Calculated properties

formula & symmetry & system & functional & result \\
\hline
Hg$_3$O$_2$Cl$_2$ & #14 & - & r²SCAN & enthalpy of formation -0.58 eV per atom \\
Hg2PCl2 & C2/m & - & r²SCAN & calculated E$_g$^dir 2.47 eV \\
SiC: 4H-SiC with 3 C and 1 O added, and 2 Si removed, structure a46659 & - & - & PBEsol & energy relative to the starting structure -0.16 eV \\
ScMg$_3$ & #129 & H interstitial defect (H$_{i}$) & r²SCAN & H binding energy (one added atom) 1.10 eV; effective volume of one added hydrogen atom 1.3 Å³; change in the cell's net magnetic moment due to a single hydrogen interstitial -0.98 Bohr magnetons \\
La$_3$ThN$_4$ & #160 & - & r²SCAN & ρ$_{calc}$ 8.01 g/cm^3; atomisation energy per atom 6.21 eV per atom; DOS at the Fermi level 0.225 per eV per atom \\
La3Zr2N6 & I4/mmm & - & r²SCAN & atomic volume 16.3 Å³ per atom \\
PbHfF$_8$ & #12 & - & r2SCAN+rVV10 & ρ$_{calc}$ 6.63 g/cm^3; atomisation energy per atom 4.71 eV per atom \\
B-doped Si with a doping level of 10^18 cm⁻³ and a growth temperature of 650 °C & - & - & HSE (25% exact exchange in Si, 33% in Ge) defect energies with mass action & log10 p (cm^-3) 17.95; base-10 logarithm of the equilibrium solubility in cm⁻³ 18.14; chemical potential excess over saturation -0.0431 eV \\